compound; system; method; remark; C 1s core-level binding energy (CLBE, from the surface's pre-adsorption vacuum level, aligned to one measured peak) [eV]
SiO2(101) (α-cristobalite, single SiOH: 4.9 nm⁻²); "C atom (in a molecule with no bond to the surface; bonded to 3 H and C) of intact adsorbed BuNH2, coverage 0.61 per nm²"; HSE06 ΔSCF on r²SCAN+rVV10 geometries; its lab check passed, but had no case like this; 290.26